Simulation summary

DFT-r2SCAN predicts that the Cd_La defect in orthorhombic LaTiO₃ (Pnma) (25% Cd-doped) has a density of states within about 0.4 eV of the Fermi level of 0.443 states/eV per atom.

r2SCAN+D3(BJ)-ATM gives the O_N defect (site 1 of 4) in Hf₄ZrCN₄ (I4mm) (1/20 substitution) a density of states within about 0.4 eV of the Fermi level of 0.260 states/eV per atom.

DFT-HSE06 predicts that Sb substituting for P (next to 3 Mo and 3 Ta) in TaWMo2P4 (P3m1) (1 in 16) has a density of states within about 0.4 eV of the Fermi level of 0.326 states/eV per atom.

r2SCAN+D3(BJ)-ATM gives the Oᵢ× defect in Sc₂BiO (P4/nmm) (calculated in a cell of 32 atoms) a density of states within about 0.4 eV of the Fermi level of 0.380 states/eV per atom.

DFT-HSE06 gives the Cu_Zr× defect (20-fold site) in ZrCu₃ (C2/m) (calculated in a cell of 36 atoms) a density of states within about 0.4 eV of the Fermi level of 0.605 states/eV per atom.

DFT-r2SCAN gives the Li_Ge defect in A15 V₃Ge (1/8 substitution) a density of states within about 0.4 eV of the Fermi level of 1.215 states/eV per atom.

rev-vdW-DF2 gives Sn substituting for Al (12-fold site) in Co5Al6 (C2/m) (1 in 18) a density of states within about 0.4 eV of the Fermi level of 0.467 states/eV per atom.

DFT-HSE06 gives CuSnSb₂ (I4̄2d) a density of states within about 0.4 eV of the Fermi level of 0.410 states/eV per atom.

r2SCAN+SOC predicts that Au₆Si (P4/mmm) has a density of states within about 0.4 eV of the Fermi level of 0.312 states/eV per atom.

DFT-r2SCAN gives Al substituting for Si in Ba2Ga3Si (Fmmm) (1 in 4) a density of states within about 0.4 eV of the Fermi level of 0.461 states/eV per atom.

r2SCAN+SOC gives the v_W× defect in WAl₅ (P1̄) (calculated in a cell of 36 atoms) a density of states within about 0.4 eV of the Fermi level of 0.280 states/eV per atom.

r2SCAN+rVV10 predicts that the v_Pd× defect in PtPdNi₂ (Cm) (calculated in a cell of 36 atoms) has a density of states within about 0.4 eV of the Fermi level of 0.919 states/eV per atom, a spin polarisation near the Fermi level of -62.63 %, a net spin moment of the cell of 21.02 μB and a largest spin moment on one atom of 1.042 μB.

DFT-r2SCAN gives Pt substituting for Au (next to 10 Ag and 2 Au) in Au3Ag7 (P-1) (1 in 9) (remark: doubtful) a density of states within about 0.4 eV of the Fermi level of 0.235 states/eV per atom.

DFT-r2SCAN gives a neutral Sn-on-W antisite in W2Sn2S7Se (Cm) (36-atom cell) a density of states within about 0.4 eV of the Fermi level of 0.244 states/eV per atom.

DFT-PBEsol predicts that the Ag_Zn defect in LaZnIn (P6₃mc) (1/8 substitution) has a density of states within about 0.4 eV of the Fermi level of 0.600 states/eV per atom.

BEEF-vdW gives the Ti_V defect in VMnCoSi (F4̄3m) (1/8 substitution) a density of states within about 0.4 eV of the Fermi level of 0.756 states/eV per atom, a spin polarisation near the Fermi level of 52.88 %, a net spin moment of the cell of 6.741 μB and a largest spin moment on one atom of 0.794 μB.

DFT-PBEsol predicts that the Nᵢ× defect in Mg₁₄SiSb (P6̄m2) (calculated in a cell of 32 atoms) has a density of states within about 0.4 eV of the Fermi level of 0.370 states/eV per atom.

DFT-r2SCAN gives HfCrAl4 (Pmma) a density of states within about 0.4 eV of the Fermi level of 0.427 states/eV per atom, a spin polarisation near the Fermi level of -28.68 % and a largest spin moment on one atom of 1.844 μB.

r2SCAN-L predicts that the Cu_Ni× defect (site 2 of 4) in RhNi₄CuAl₆ (Amm2) (calculated in a cell of 24 atoms) has a density of states within about 0.4 eV of the Fermi level of 0.375 states/eV per atom.

HISS gives Ta₂Ti₃WMo₁₀ (Pmmm) a density of states within about 0.4 eV of the Fermi level of 0.723 states/eV per atom.

DFT (LDA) predicts that the Zn_Al defect in TiMo₅Al₂ (P4̄m2) (25% Zn-doped) has a density of states within about 0.4 eV of the Fermi level of 0.803 states/eV per atom.

DFT-r2SCAN gives Fe₃Si (P4/mmm) a density of states within about 0.4 eV of the Fermi level of 0.809 states/eV per atom, a spin polarisation near the Fermi level of -25.04 % and a largest spin moment on one atom of 2.601 μB. Measurements on Fe3Si (DO3, Fm-3m) find an ordered moment of 2.3 μB (for Fe, B site, neutron diffraction).

r2SCAN+D3(BJ) predicts that TiPtSe3Te (Cm) (remark: doubtful: the average over energy may be far from the value at the Fermi level itself, and can even change the other way) has a density of states within about 0.4 eV of the Fermi level of 0.235 states/eV per atom.

r2SCAN+SOC predicts that the Na_Zr defect (site 1 of 2) in Zr₄TiC₅ (C2/m) (1/12 substitution) has a density of states within about 0.4 eV of the Fermi level of 0.293 states/eV per atom.

v2-sregTM predicts that Hf substituting for Y (14-fold site) in Y6PtIn2 (P-62m) (1 in 18) has a density of states within about 0.4 eV of the Fermi level of 1.298 states/eV per atom.

DFT-r2SCAN gives the Cr_Ti defect in L12 TiRh₃ (1/8 substitution) a density of states within about 0.4 eV of the Fermi level of 0.787 states/eV per atom.

DFT-r2SCAN predicts that Ag2Cu2Al (P3m1) has a density of states within about 0.4 eV of the Fermi level of 0.260 states/eV per atom.

DFT-r2SCAN predicts that the Mn_Ru defect in B2 RuSi (1/16 substitution) has a density of states within about 0.4 eV of the Fermi level of 0.134 states/eV per atom.

rev-vdW-DF2 predicts that ZrWMo₂S₈ (P3m1) has a density of states within about 0.4 eV of the Fermi level of 0.142 states/eV per atom.

DFT-r2SCAN predicts that Ti₂MnFePt₂Ga₂ (P4̄m2) has a density of states within about 0.4 eV of the Fermi level of 0.701 states/eV per atom, a spin polarisation near the Fermi level of -25.89 % and a largest spin moment on one atom of 3.750 μB.

vdW-DF3-opt2 gives a neutral Ti vacancy in TiAl6 (C2/m) (56-atom cell) a density of states within about 0.4 eV of the Fermi level of 0.612 states/eV per atom.

WC gives ZrAlMoN3 (I4mm) a density of states within about 0.4 eV of the Fermi level of 0.414 states/eV per atom.